Computed values

r2SCAN meta-GGA predicts that a Ga atom (neighbours O at 1.81, 1.81 and 1.88 Å; nearest metal Zn at 2.54 Å; 3.49 Å from the defect) at an O vacancy holding one H (charge 0; as H on metal; the missing O was bonded to 1 In and 2 Zn; nearest metals Zn at 1.9 Å, In at 2.4 Å, Zn at 2.9 Å, Ga at 3.1 Å and Ga at 3.4 Å) in low-density non-crystalline InGaZnO4 (mass density 5.24 g/cm³) (remark: a learned potential made the glass; the structure isn't a minimum in HSE06; this form is never the stable one in HSE06) has a spin-up minus spin-down s-electron count in the atomic PAW sphere of 0.046 electrons, a p component of the local spin magnetization in the PAW sphere of 0.099 electrons and a d-orbital spin population in the atom's PAW sphere of 0.019 electrons.
LAK on r²SCAN geometries gives an In atom (neighbours O at 2.05, 2.05, 2.12, 2.19 and 2.20 Å; nearest metal Ga at 3.13 Å; 2.35 Å from the defect) at an O vacancy (charge +1; the missing O was bonded to 1 In and 2 Ga; nearest metals Ga at 1.8 Å, Ga at 1.9 Å, In at 2.3 Å, In at 3.5 Å and Ga at 3.6 Å) in amorphous InGaO_x (In/Ga = 1/1) (remark: a learned potential made the glass; this form is never the stable one in HSE06) a spin-up minus spin-down s-electron count in the atomic PAW sphere of -0.002 electrons, a p component of the local spin magnetization in the PAW sphere of -0.001 electrons and a d-orbital spin population in the atom's PAW sphere of 0.003 electrons.
LAK on r²SCAN geometries gives an O atom (neighbours Zn at 1.94 Å (which has 4 O), In at 2.07 Å (5 O), Zn at 2.07 Å (5 O), In at 2.12 Å (5 O); 2.98 Å from the defect) at an O vacancy (charge +1; the missing O was bonded to 1 In and 2 Zn; nearest metals In at 2.0 Å, Zn at 2.0 Å, Zn at 2.5 Å, In at 3.4 Å and In at 3.4 Å) in a-In–Ga–Zn–O with cation ratio In:Ga:Zn = 1:3:2 (remark: a learned potential made the glass; this form is never the stable one in HSE06) a spin-up minus spin-down s-electron count in the atomic PAW sphere of 0.006 electrons and a p component of the local spin magnetization in the PAW sphere of 0.054 electrons.
HSE06 on r²SCAN geometries gives an O atom (neighbours Ga at 1.86 Å (which has 3 O), Zn at 1.96 Å (4 O), In at 2.17 Å (6 O); 3.42 Å from the defect) at an O vacancy holding one H (charge 0; as H on metal; the missing O was bonded to 2 In and 1 Ga; nearest metals Zn at 1.7 Å, Ga at 1.9 Å, In at 2.4 Å, In at 2.5 Å and In at 3.8 Å) in a-In–Ga–Zn–O with cation ratio In:Ga:Zn = 1:2:1 (remark: a learned potential made the glass; it may ionize in a larger cell; this form is never the stable one in HSE06) a spin-up minus spin-down s-electron count in the atomic PAW sphere of 0.009 electrons and a p component of the local spin magnetization in the PAW sphere of 0.053 electrons.
HSE06 on r²SCAN geometries gives an O atom (neighbours In at 2.10 Å (which has 4 O), In at 2.10 Å (5 O), Zn at 2.12 Å (4 O), In at 2.18 Å (5 O); 2.77 Å from the defect) at an O vacancy (charge +1; the missing O was bonded to 4 In; nearest metals In at 1.9 Å, In at 2.1 Å, In at 2.1 Å, In at 2.5 Å and Zn at 3.2 Å) in a-In–Ga–Zn–O with cation ratio In:Ga:Zn = 5:1:3 (remark: a learned potential made the glass; the structure isn't a minimum in HSE06; it may ionize in a larger cell; this form is never the stable one in HSE06) a spin-up minus spin-down s-electron count in the atomic PAW sphere of 0.008 electrons and a p component of the local spin magnetization in the PAW sphere of 0.047 electrons.
HSE06 on r²SCAN geometries predicts that a Zn atom (neighbours O at 1.89, 1.94 and 1.97 Å; nearest metal Zn at 3.00 Å; 2.28 Å from the defect) at an O vacancy (charge +1; the missing O was bonded to 1 In and 3 Zn; nearest metals Zn at 2.0 Å, In at 2.0 Å, Zn at 2.3 Å, Zn at 2.4 Å and Zn at 3.6 Å) in amorphous InZnO_x (In/Zn = 1/5) (remark: a learned potential made the glass; this form is never the stable one in HSE06) has a spin-up minus spin-down s-electron count in the atomic PAW sphere of 0.006 electrons, a p component of the local spin magnetization in the PAW sphere of 0.010 electrons and a d-orbital spin population in the atom's PAW sphere of 0.005 electrons.
r2SCAN meta-GGA predicts that an H atom (neighbours Zn at 1.70 Å (which has 4 O), In at 2.28 Å (4 O); nearest O at 2.39 and 2.46 Å) with the most spin in its sphere at interstitial H (charge 0; as H on metal; nearest metals Zn at 1.7 Å, In at 2.3 Å, In at 2.5 Å, In at 3.1 Å and Zn at 3.2 Å) in amorphous In-Ga-Zn oxide (In:Ga:Zn = 5:1:6) (remark: a learned potential made the glass; the structure isn't a minimum in HSE06; this form is never the stable one in HSE06) has a spin-up minus spin-down s-electron count in the atomic PAW sphere of 0.194 electrons.
r2SCAN meta-GGA predicts that an O atom (neighbours Zn at 2.06 Å (which has 4 O), In at 2.09 Å (6 O), In at 2.12 Å (5 O); 2.38 Å from the defect) at interstitial H (charge 0; as H on metal; nearest metals Zn at 1.7 Å, Zn at 1.9 Å, Zn at 2.7 Å, In at 3.0 Å and Zn at 3.1 Å) in a-In–Ga–Zn–O with cation ratio In:Ga:Zn = 3:1:2 (remark: a learned potential made the glass; the structure isn't a minimum in HSE06; this form is never the stable one in HSE06) has a spin-up minus spin-down s-electron count in the atomic PAW sphere of 0.007 electrons and a p component of the local spin magnetization in the PAW sphere of 0.115 electrons.
HSE06 on r²SCAN geometries predicts that an In atom (neighbours O at 2.10, 2.11, 2.14, 2.19, 2.20 and 2.33 Å; nearest metal Ga at 3.01 Å; 4.39 Å from the defect) at interstitial H (charge 0; as H on metal; nearest metals Zn at 1.7 Å, Zn at 2.3 Å, Ga at 2.9 Å, Ga at 3.2 Å and Ga at 3.3 Å) in a-In–Ga–Zn–O with cation ratio In:Ga:Zn = 3:2:1 (remark: a learned potential made the glass; the structure isn't a minimum in HSE06; this form is never the stable one in HSE06) has a spin-up minus spin-down s-electron count in the atomic PAW sphere of 0.001 electrons, a p component of the local spin magnetization in the PAW sphere of 0.002 electrons and a d-orbital spin population in the atom's PAW sphere of 0.002 electrons.
LAK on r²SCAN geometries predicts that a Ga atom (neighbours O at 1.84, 1.88 and 1.88 Å; nearest metal Ga at 2.80 Å; 1.82 Å from the defect) with the most spin in its sphere at an O vacancy (charge +1; the missing O was bonded to 1 In and 2 Ga; nearest metals Ga at 1.8 Å, Ga at 2.0 Å, In at 2.1 Å, Ga at 3.6 Å and Ga at 3.6 Å) in amorphous In-Ga oxide (In:Ga = 1:5) (remark: a learned potential made the glass; this form is never the stable one in HSE06) has a spin-up minus spin-down s-electron count in the atomic PAW sphere of 0.095 electrons, a p component of the local spin magnetization in the PAW sphere of 0.096 electrons and a d-orbital spin population in the atom's PAW sphere of 0.005 electrons.
HSE06 on r²SCAN geometries gives an O atom (neighbours Zn at 1.90 Å (which has 3 O), Zn at 1.96 Å (4 O), Zn at 1.97 Å (4 O), Zn at 2.19 Å (5 O); 3.84 Å from the defect) at an O vacancy holding one H (charge 0; as H on metal; the missing O was bonded to 2 In and 2 Zn; nearest metals Zn at 2.0 Å, In at 2.1 Å, In at 2.4 Å, Zn at 3.0 Å and Zn at 3.1 Å) in amorphous InZnO_x (In/Zn = 1/3) (remark: a learned potential made the glass; this form is never the stable one in HSE06) a spin-up minus spin-down s-electron count in the atomic PAW sphere of 0.004 electrons and a p component of the local spin magnetization in the PAW sphere of 0.057 electrons.
r2SCAN meta-GGA predicts that an O atom (neighbours Ga at 1.85 Å (which has 4 O), Zn at 2.05 Å (5 O), In at 2.24 Å (6 O); 3.04 Å from the defect) at an O vacancy (charge +1; the missing O was bonded to 1 In and 2 Ga; nearest metals Ga at 1.7 Å, In at 2.1 Å, Ga at 2.3 Å, Ga at 3.2 Å and Ga at 3.7 Å) in a-In–Ga–Zn–O with cation ratio In:Ga:Zn = 2:3:1 (remark: a learned potential made the glass; this form is never the stable one in HSE06) has a spin-up minus spin-down s-electron count in the atomic PAW sphere of 0.006 electrons and a p component of the local spin magnetization in the PAW sphere of 0.044 electrons.
r2SCAN meta-GGA gives an In atom (neighbours O at 2.09, 2.13, 2.20, 2.23, 2.25 and 2.38 Å; nearest metal Zn at 2.89 Å; 3.42 Å from the defect) at an O vacancy (charge +1; the missing O was bonded to 2 In and 2 Zn; nearest metals Zn at 2.0 Å, In at 2.1 Å, In at 2.4 Å, Zn at 2.8 Å and In at 3.4 Å) in amorphous In-Ga-Zn oxide (In:Ga:Zn = 2:1:3) (remark: a learned potential made the glass; it may ionize in a larger cell; this form is never the stable one in HSE06) a spin-up minus spin-down s-electron count in the atomic PAW sphere of 0.004 electrons, a p component of the local spin magnetization in the PAW sphere of 0.001 electrons and a d-orbital spin population in the atom's PAW sphere of 0.000 electrons.
HSE06 on r²SCAN geometries predicts that an In atom (neighbours O at 2.10, 2.19, 2.21 and 2.24 Å; nearest metal Zn at 3.06 Å; 2.08 Å from the defect) with the most spin in its sphere at an O vacancy (charge +1; the missing O was bonded to 2 In and 1 Ga; nearest metals In at 2.1 Å, Ga at 2.5 Å, In at 2.6 Å, Zn at 3.1 Å and In at 4.0 Å) in amorphous In-Ga-Zn oxide (In:Ga:Zn = 1:1:2) (remark: a learned potential made the glass; this form is never the stable one in HSE06) has a spin-up minus spin-down s-electron count in the atomic PAW sphere of 0.183 electrons, a p component of the local spin magnetization in the PAW sphere of 0.077 electrons and a d-orbital spin population in the atom's PAW sphere of 0.004 electrons.
r2SCAN meta-GGA gives an In atom (neighbours O at 2.14, 2.17, 2.30 and 2.33 Å; nearest metal Zn at 2.86 Å; 2.98 Å from the defect) with the most spin in its sphere at an O vacancy (charge +1; the missing O was bonded to 3 In; nearest metals In at 2.3 Å, In at 2.4 Å, In at 2.8 Å, In at 3.0 Å and In at 3.2 Å) in amorphous InZnO_x (In/Zn = 5/1) (remark: a learned potential made the glass; it may ionize in a larger cell; this form is never the stable one in HSE06) a spin-up minus spin-down s-electron count in the atomic PAW sphere of 0.128 electrons, a p component of the local spin magnetization in the PAW sphere of 0.056 electrons and a d-orbital spin population in the atom's PAW sphere of 0.003 electrons.
LAK on r²SCAN geometries predicts that an In atom (neighbours O at 2.09, 2.11, 2.16, 2.18 and 2.20 Å; nearest metal In at 3.22 Å; 4.87 Å from the defect) at an O vacancy (charge +1; the missing O was bonded to 3 In; nearest metals In at 1.9 Å, In at 2.2 Å, In at 2.3 Å, Ga at 3.0 Å and Zn at 3.1 Å) in amorphous In-Ga-Zn oxide (In:Ga:Zn = 4:2:3) (remark: a learned potential made the glass; it may ionize in a larger cell; this form is never the stable one in HSE06) has a spin-up minus spin-down s-electron count in the atomic PAW sphere of 0.004 electrons, a p component of the local spin magnetization in the PAW sphere of 0.003 electrons and a d-orbital spin population in the atom's PAW sphere of 0.001 electrons.
r2SCAN meta-GGA predicts that a Ga atom (neighbours O at 1.84, 1.85 and 1.90 Å; H at 1.63 Å; nearest metal Ga at 3.12 Å; 1.63 Å from the defect) at an O vacancy holding one H (charge 0; as H on metal; the missing O was bonded to 3 Ga; nearest metals Ga at 1.6 Å, Ga at 1.9 Å, Ga at 2.1 Å, Ga at 3.6 Å and Ga at 3.6 Å) in amorphous GaZnO_x (Ga/Zn = 2/1) (remark: a learned potential made the glass; this form is never the stable one in HSE06) has a spin-up minus spin-down s-electron count in the atomic PAW sphere of 0.031 electrons, a p component of the local spin magnetization in the PAW sphere of 0.038 electrons and a d-orbital spin population in the atom's PAW sphere of 0.007 electrons.
HSE06 on r²SCAN geometries gives a Zn atom (neighbours O at 1.94, 1.96 and 1.97 Å; nearest metal Zn at 2.67 Å; 1.73 Å from the defect) at an O vacancy (charge +1; the missing O was bonded to 4 Zn; nearest metals Zn at 1.7 Å, Zn at 1.7 Å, Zn at 2.2 Å, Zn at 3.2 Å and Zn at 3.3 Å) in amorphous GaZnO_x (Ga/Zn = 1/2) (remark: a learned potential made the glass; the structure isn't a minimum in HSE06; this form is never the stable one in HSE06) a spin-up minus spin-down s-electron count in the atomic PAW sphere of 0.059 electrons, a p component of the local spin magnetization in the PAW sphere of 0.062 electrons and a d-orbital spin population in the atom's PAW sphere of 0.010 electrons.
HSE06 on r²SCAN geometries gives a Zn atom (neighbours O at 1.94, 1.95, 2.05, 2.28 and 2.28 Å; nearest metal Zn at 2.76 Å; 4.37 Å from the defect) at an O vacancy (charge +1; the missing O was bonded to 2 Ga and 1 Zn; nearest metals Ga at 1.6 Å, Zn at 2.6 Å, Ga at 2.7 Å, Ga at 3.1 Å and Zn at 3.2 Å) in amorphous Ga-Zn oxide (Ga:Zn = 1:1) (remark: a learned potential made the glass; this form is never the stable one in HSE06) a spin-up minus spin-down s-electron count in the atomic PAW sphere of 0.003 electrons, a p component of the local spin magnetization in the PAW sphere of 0.002 electrons and a d-orbital spin population in the atom's PAW sphere of 0.001 electrons.
r2SCAN meta-GGA gives an In atom (neighbours O at 2.04, 2.21, 2.23, 2.30 and 2.35 Å; H at 1.93 Å; nearest metal Ga at 3.00 Å; 1.93 Å from the defect) at an O vacancy holding one H (charge 0; as H on metal; the missing O was bonded to 3 In and 1 Ga; nearest metals Ga at 1.8 Å, In at 2.4 Å, In at 2.5 Å, In at 2.6 Å and Ga at 3.4 Å) in amorphous In-Ga-Zn oxide (In:Ga:Zn = 2:1:2) (remark: a learned potential made the glass; it may ionize in a larger cell; this form is never the stable one in HSE06) a spin-up minus spin-down s-electron count in the atomic PAW sphere of 0.003 electrons, a p component of the local spin magnetization in the PAW sphere of 0.005 electrons and a d-orbital spin population in the atom's PAW sphere of 0.002 electrons.
LAK on r²SCAN geometries gives an In atom (neighbours O at 2.03, 2.07, 2.09 and 2.13 Å; nearest metal Ga at 3.00 Å; 2.09 Å from the defect) at an O vacancy (charge +1; the missing O was bonded to 2 In and 2 Ga; nearest metals Ga at 1.8 Å, In at 2.1 Å, In at 2.2 Å, Ga at 2.5 Å and Ga at 3.8 Å) in amorphous In-Ga oxide (In:Ga = 1:2) (remark: a learned potential made the glass; this form is never the stable one in HSE06) a spin-up minus spin-down s-electron count in the atomic PAW sphere of 0.008 electrons, a p component of the local spin magnetization in the PAW sphere of 0.009 electrons and a d-orbital spin population in the atom's PAW sphere of 0.009 electrons.
LAK on r²SCAN geometries predicts that an In atom (neighbours O at 2.06, 2.12, 2.17, 2.20, 2.35 and 2.43 Å; nearest metal In at 3.25 Å; 5.93 Å from the defect) at an O vacancy holding one H (charge 0; as H on metal; the missing O was bonded to 4 In; nearest metals In at 1.9 Å, In at 2.3 Å, Zn at 2.6 Å, In at 2.8 Å and In at 2.9 Å) in a-In–Ga–Zn–O with cation ratio In:Ga:Zn = 10:1:1 (remark: a learned potential made the glass; it may ionize in a larger cell; this form is never the stable one in HSE06) has a spin-up minus spin-down s-electron count in the atomic PAW sphere of 0.003 electrons, a p component of the local spin magnetization in the PAW sphere of 0.002 electrons and a d-orbital spin population in the atom's PAW sphere of 0.001 electrons.
LAK on r²SCAN geometries gives a Ga atom (neighbours O at 1.86, 1.88, 1.88 and 1.90 Å; nearest metal Ga at 2.89 Å; 4.12 Å from the defect) at an O vacancy holding one H (charge 0; as H on metal; the missing O was bonded to 2 Ga; nearest metals Ga at 1.2 Å, Ga at 2.2 Å, Ga at 3.2 Å, Ga at 3.5 Å and Ga at 3.5 Å) in Ga2O3 in the amorphous state (remark: a learned potential made the glass; this form is never the stable one in HSE06) a spin-up minus spin-down s-electron count in the atomic PAW sphere of 0.005 electrons, a p component of the local spin magnetization in the PAW sphere of 0.004 electrons and a d-orbital spin population in the atom's PAW sphere of 0.000 electrons.
LAK on r²SCAN geometries predicts that an O atom (neighbours In at 2.01 Å (which has 4 O), In at 2.13 Å (6 O), In at 2.23 Å (6 O); 2.6 Å from the defect) at an O vacancy (charge +1; the missing O was bonded to 4 In; nearest metals In at 2.2 Å, In at 2.3 Å, In at 2.3 Å, In at 2.4 Å and In at 3.6 Å) in amorphous InGaO_x (In/Ga = 3/1) (remark: a learned potential made the glass; it may ionize in a larger cell; this form is never the stable one in HSE06) has a spin-up minus spin-down s-electron count in the atomic PAW sphere of 0.005 electrons and a p component of the local spin magnetization in the PAW sphere of 0.041 electrons.
r2SCAN meta-GGA gives an In atom (neighbours O at 2.11, 2.17, 2.17, 2.18 and 2.21 Å; nearest metal Ga at 3.11 Å; 2.64 Å from the defect) at an O vacancy holding one H (charge 0; as H on metal; the missing O was bonded to 3 In and 1 Zn; nearest metals Ga at 1.7 Å, In at 1.8 Å, In at 2.3 Å, Zn at 2.9 Å and In at 3.6 Å) in amorphous In-Ga-Zn oxide (In:Ga:Zn = 2:1:1) (remark: a learned potential made the glass; this form is never the stable one in HSE06) a spin-up minus spin-down s-electron count in the atomic PAW sphere of 0.004 electrons, a p component of the local spin magnetization in the PAW sphere of 0.003 electrons and a d-orbital spin population in the atom's PAW sphere of 0.001 electrons.
HSE06 on r²SCAN geometries gives a Zn atom (neighbours O at 1.91, 1.95 and 2.06 Å; nearest metal Zn at 2.55 Å; 2.67 Å from the defect) with the most spin in its sphere at an O vacancy holding one H (charge 0; as H on metal; the missing O was bonded to 1 Ga and 2 Zn; nearest metals Ga at 1.6 Å, Zn at 2.1 Å, Zn at 2.9 Å, Zn at 3.1 Å and Zn at 3.5 Å) in amorphous GaZnO_x (Ga/Zn = 1/5) (remark: a learned potential made the glass; this form is never the stable one in HSE06) a spin-up minus spin-down s-electron count in the atomic PAW sphere of 0.081 electrons, a p component of the local spin magnetization in the PAW sphere of 0.074 electrons and a d-orbital spin population in the atom's PAW sphere of 0.001 electrons.
HSE06 on r²SCAN geometries predicts that an O atom (neighbours Ga at 1.86 Å (which has 4 O), Ga at 1.92 Å (3 O), Ga at 1.92 Å (4 O); 2.67 Å from the defect) at an O vacancy (charge +1; the missing O was bonded to 1 In and 2 Ga; nearest metals In at 1.4 Å, Ga at 1.8 Å, Ga at 3.2 Å, Ga at 3.3 Å and Ga at 3.4 Å) in a-In–Ga–Zn–O with cation ratio In:Ga:Zn = 1:4:1 (remark: a learned potential made the glass; this form is never the stable one in HSE06) has a spin-up minus spin-down s-electron count in the atomic PAW sphere of 0.006 electrons and a p component of the local spin magnetization in the PAW sphere of 0.052 electrons.
LAK on r²SCAN geometries predicts that an O atom (neighbours Ga at 1.88 Å (which has 3 O), Zn at 2.07 Å (4 O), Zn at 2.08 Å (4 O), In at 2.20 Å (5 O); 2.66 Å from the defect) at an O vacancy (charge +1; the missing O was bonded to 1 In, 1 Ga and 2 Zn; nearest metals Ga at 1.8 Å, In at 2.0 Å, Zn at 2.1 Å, Zn at 2.1 Å and Zn at 3.5 Å) in a-In–Ga–Zn–O with cation ratio In:Ga:Zn = 1:3:6 (remark: a learned potential made the glass; this form is never the stable one in HSE06) has a spin-up minus spin-down s-electron count in the atomic PAW sphere of 0.008 electrons and a p component of the local spin magnetization in the PAW sphere of 0.059 electrons.
HSE06 on r²SCAN geometries predicts that an In atom (neighbours O at 2.08, 2.11, 2.19, 2.20, 2.34 and 2.35 Å; nearest metal In at 3.12 Å; 6.65 Å from the defect) at an O vacancy holding one H (charge 0; as H on metal; the missing O was bonded to 4 In; nearest metals In at 2.0 Å, In at 2.2 Å, In at 2.2 Å, In at 2.7 Å and Zn at 3.6 Å) in amorphous In-Zn oxide (In:Zn = 2:1) (remark: a learned potential made the glass; it may ionize in a larger cell; this form is never the stable one in HSE06) has a spin-up minus spin-down s-electron count in the atomic PAW sphere of 0.003 electrons, a p component of the local spin magnetization in the PAW sphere of 0.001 electrons and a d-orbital spin population in the atom's PAW sphere of 0.001 electrons.